With transition-state theory on HSE06-D3(BJ)//r2SCAN+rVV10 with a ωB97M-V cluster correction, we obtain for the etch step ClF(g) → Cl (on the site's own Si) + F (on the site's own Si), with the surface's Si-Si (the named bond) and Si-F parted (the first reaction of ClF near the Si-Si back bond of (*Si)3SiF) on F-terminated Si(111) with one F per top-layer Si atom (A = 1.15 nm² per surface cell) (remark: r2SCAN+rVV10 missed its lab check on barriers; another bond may react more easily) a log10 of the rate in s⁻¹ at which a free site reacts over the barrier with the gas at 1 Torr, 25 °C of -12.4, a log10 of the rate in s⁻¹ at which a free site reacts over the barrier with the gas at 1 Torr, 250 °C of -5.7 and a log10 of the rate in s⁻¹ at which a free site reacts over the barrier with the gas at 1 Torr, 600 °C of -2.0.

With transition-state theory on HSE06-D3(BJ)//r2SCAN+rVV10, we obtain for the reaction O-SiMe2(NMe2)* + O3 → O-SiMe(NMe2)(CH2-OOOH)* (oxidant's insertion; following O-H* + SiMe2(NMe2)2 → O-SiMe2(NMe2)* + HNMe2; the grafted Si is bonded to one O of the surface) on OH-terminated α-cristobalite SiO$_{2}$(101), 4.9 single SiOH/nm² (lateral cell area of 1.63 nm²) (remark: not checked against measurements; one determinant describes ozone poorly) a decadic logarithm of the rate per available site in 1/s, from the gas phase over the barrier, at 1 Torr and 100 °C of -4.8, a decadic logarithm of the rate per available site in 1/s, from the gas phase over the barrier, at 1 Torr and 200 °C of -3.3, a decadic logarithm of the rate per available site in 1/s, from the gas phase over the barrier, at 1 Torr and 300 °C of -2.3 and a decadic logarithm of the rate per available site in 1/s, from the gas phase over the barrier, at 1 Torr and 400 °C of -1.5.